Calculated properties

crystal & symmetry & system & method & net magnetization [μ_B/atom] \\
\hline
CrGaSe3 & Cmc21 & sheet, 2 layers & rVV10 & 0.60 \\
Ti7FeCo5 & Cm & - & PBEsol & 0.02 \\